Simulation summary

compound; method; remark; migration energy of the Mg–vacancy pair on Mo sites along [001] [eV]; migration energy of the Mg–vacancy pair on Mo sites along [1-30] [eV]
GB diffusion of Mg in bcc Mo (along the Σ5(310)[001] STGB); DFT-PBEsol; the same calculation in r2SCAN missed its lab check; 2.26; 2.40